Calculated properties

At the r2SCAN, from the optical spectrum level, DyAl2C2 (P-3m1, no. 164) shows an ωp,intra of 4.98 eV.

According to r2SCAN+rVV10, K2In2BiSb (P4/nmm) has an intermediate-to-maximum principal plasma frequency ratio of 1, a solar absorptivity of a planar surface of 57 %, a daylight transmittance at a film thickness of 10 nm of 38 %, a plasmonic quality factor −ε1/ε2 at 1550 nm of 3.30, a reflectance at 1550 nm of 68 % and a difference in %R between polarizations (λ = 1550 nm) of 69 points.

At the r2SCAN+rVV10 level, the (111) facet of AgGa3 (Pm-3m, no. 221) shows a work function φ of 4.3 eV.

According to r2SCAN+rVV10, Li2MgGe2Te2Se2 (R-3m, no. 166) has a formation energy from the elements of -0.7 eV per atom.

At the r²SCAN level, TiNi8Ga3 (P2/m, no. 10) shows a calculated band gap Eg of 0.0 eV.

According to PBEsol, NbSe2 (P63/mmc) (wavelength: 633, thickness: 10) has a minimum plasma frequency over polarization directions of 2.78 eV, an intermediate-to-maximum principal plasma frequency ratio of 1, a reflectance at 633 nm of 33 %, a plasmonic quality factor −ε1/ε2 at 633 nm of 0.00, a lightness L* of 68 and a redness (a*) of -2.

At the perturbation theory (r2SCAN) level, CdSbAs (I212121) (temperature: 600, bands: hse06, carriers: electrons, doping: 19) shows an ε∞ (AMSET input) of 15.4.

Experiment gives GaN (P63mc) a thermal conductivity of 2 W/(cm K) (wurtzite). According to Boltzmann equation in r2SCAN, wurtzite GaN (P63mc) (temperature: 300) has an average lattice thermal conductivity at 300 K (r2SCAN) of 230.5 W/m-K, a minimum principal component of κph(300 K) from the BTE at the r²SCAN level of 229.64 W/m-K, a highest-to-lowest directional ratio of lattice thermal conductivity κl at 300 K obtained by solving the BTE with r2SCAN force constants of 1.01, an average phonon linewidth-to-frequency ratio at 300 K from the Boltzmann transport equation with r2SCAN of 0.20 % and a wave-like tunneling fraction of the lattice thermal conductivity at 300 K from the Boltzmann transport equation with r2SCAN of 0.00 %.

At the r²SCAN level, MgCd2ZnSb4 (Pc) shows a ρ_calc of 5.96 g/cc, a decomposition energy ΔEd (compound minus competing phases) of 26 meV/atom and a cohesive energy of 2.10 eV per atom.

According to r²SCAN, Cd2Si2As3P (C2, no. 5) has a formation energy from the elements of -0.2 eV per atom.

At the r2SCAN+rVV10 level, the (110) facet of Tm3As2S3 (I4/mmm, no. 139) shows a surface formation energy of 0.9 J/m2.

According to r2SCAN+rVV10, CsBaGaSnTe4 (P21/c, no. 14) has an average volume per atom of 39 Å3/atom.

According to r2SCAN+rVV10, delafossite YCuO2 (R-3m, no. 166) has a formation energy from the elements of -2.6 eV per atom.

At the r²SCAN level, Ag2AlBO4 (I-4, no. 82) shows an average volume per atom of 11 Å3/atom.

Measurements on PdTe (P63/mmc) find a formation enthalpy of -9 kcal/mol (298 K). According to r²SCAN, kotulskite (PdTe) (P63/mmc) has a formation energy from the elements of -0.3 eV per atom.

At the r2SCAN+rVV10 level, SrAgP (P63/mmc, no. 194) shows a calculated band gap Eg of 0.6 eV.